DFT results

hydroxylated α-Al₂O₃ (0001) facet with bridge-bonded OH at a surface concentration of 15.3/nm², O atom (in a molecule with no bond to the surface; bonded to C; one of 3 alike) of intact adsorbed tricarbonyl(1,3-cyclohexadiene)ruthenium, coverage 0.73 per nm² by r2SCAN on r2SCAN+rVV10 geometries → Bader charge on O in the ground state -1.16 e, O Bader charge (core-hole state, incl. hole charge) -0.70 e, screening electrons gained by the adsorbate with the core hole (Bader count, which overstates charge transfer) 0.06, max–min spread in initial-state O 1s chemical shifts among like atoms 0.05 eV